When the reaction cyclo[CCHCH(O)CHCH]* → cyclo[CCCHCH(O)CH]* + H* on Rh(100) is calculated with rev-vdW-DF2, the C-H distance in the transition state (breaking bond) is 1.68 Å, the magnitude of the transition state's imaginary frequency (rigid slab) is 772 cm-1, the net Bader charge on the adsorbate in the transition state is -0.84 e and the zero-point correction to the forward barrier is -0.14 eV.